Simulation summary

r2SCAN gives the (10$\bar{1}$0) ThNF surface (R$\bar{3}$m) (d$_{slab}$ = 6.9 Å) a mean distance to the nearest neighbour of 2.286 Å, a distance between the film's outermost nuclei of 6.337 Å and a shortest distance between two atoms of 2.019 Å.
r2SCAN predicts that the (10$\bar{1}$0) AuPd$_2$InSn$_2$ surface (P$\bar{3}$m1) (d$_{slab}$ = 15.9 Å) has a mean distance to the nearest neighbour of 2.723 Å, a distance between the film's outermost nuclei of 15.51 Å and a shortest distance between two atoms of 2.642 Å.
HSE06 gives the (11$\bar{2}$0) Mg$_2$Cd$_3$S$_3$Te$_2$ surface (R3m) (d$_{slab}$ = 4.3 Å) a mean distance to the nearest neighbour of 2.489 Å, a distance between the film's outermost nuclei of 3.131 Å and a shortest distance between two atoms of 2.367 Å.
rev-vdW-DF2 predicts that a (001) film of GaBr2 (about 10 Å thick, with I for the outermost Br) has a mean distance to the nearest neighbour of 2.519 Å, a height between the outermost atoms of 9.685 Å and a distance from a replaced site to the nearest atom of the rest of the film of 2.559 Å.
r2SCAN predicts that the (010) CdHg$_2$Se$_3$ surface (Cc) (d$_{slab}$ = 19.5 Å) has a mean distance to the nearest neighbour of 2.632 Å, a distance between the film's outermost nuclei of 17.88 Å and a shortest distance between two atoms of 2.585 Å.
r2SCAN gives the (110) Sc$_3$Pd$_2$Zn surface (P4/mmm) (d$_{slab}$ = 4.7 Å) a mean distance to the nearest neighbour of 2.664 Å, a distance between the film's outermost nuclei of 2.393 Å and a shortest distance between two atoms of 2.624 Å.
r2SCAN predicts that the (0001) Mg$_8$ScPt$_6$ surface (R$\bar{3}$) (d$_{slab}$ = 10.8 Å) has a mean distance to the nearest neighbour of 2.688 Å, a distance between the film's outermost nuclei of 9.120 Å and a shortest distance between two atoms of 2.686 Å.
r2SCAN gives the (101) NiAlNO surface (P4/nmm) (d$_{slab}$ = 6.3 Å) a mean distance to the nearest neighbour of 1.851 Å, a distance between the film's outermost nuclei of 4.347 Å and a shortest distance between two atoms of 1.831 Å.
r2SCAN predicts that the (110) HfZr$_2$C$_3$ surface (I4/mmm) (d$_{slab}$ = 9.3 Å) has a mean distance to the nearest neighbour of 2.289 Å, a distance between the film's outermost nuclei of 7.003 Å and a shortest distance between two atoms of 2.224 Å.
r2SCAN predicts that the (010) KCaBrI$_2$ surface (P2$_1$/m) (d$_{slab}$ = 9.2 Å) has a mean distance to the nearest neighbour of 2.963 Å, a distance between the film's outermost nuclei of 8.214 Å and a shortest distance between two atoms of 2.730 Å.
PBEsol predicts that the (001) GdLuO$_3$ surface (Pnma) (d$_{slab}$ = 5.6 Å) has a mean distance to the nearest neighbour of 2.150 Å, a distance between the film's outermost nuclei of 4.221 Å and a shortest distance between two atoms of 2.095 Å.
r2SCAN predicts that the (101) Ti$_5$GeSb$_2$ surface (I4/mcm) (d$_{slab}$ = 4.6 Å) has a mean distance to the nearest neighbour of 2.657 Å, a distance between the film's outermost nuclei of 3.353 Å and a shortest distance between two atoms of 2.569 Å.
HSE06 predicts that the (010) Mg$_2$AgInSe$_4$ surface (Cm) (d$_{slab}$ = 8.5 Å) has a mean distance to the nearest neighbour of 2.529 Å, a distance between the film's outermost nuclei of 7.121 Å and a shortest distance between two atoms of 2.453 Å.
r2SCAN+D3(BJ) predicts that a free-standing 2D crystal of Sn$_2$SSe$_3$ (P2/m) (thickness of 2 layers) has a mean distance to the nearest neighbour of 2.649 Å, a height between the outermost atoms of 9.243 Å and a mean spacing of the layers of 6.117 Å.
r2SCAN gives the (110) LaPSe surface (Pnma) (d$_{slab}$ = 10.3 Å) a mean distance to the nearest neighbour of 2.669 Å, a distance between the film's outermost nuclei of 10.54 Å and a shortest distance between two atoms of 2.192 Å.
r2SCAN predicts that the (100) Ta$_3$TiC$_4$ surface (I4/mmm) (d$_{slab}$ = 11.0 Å) has a mean distance to the nearest neighbour of 2.156 Å, a distance between the film's outermost nuclei of 8.984 Å and a shortest distance between two atoms of 2.073 Å.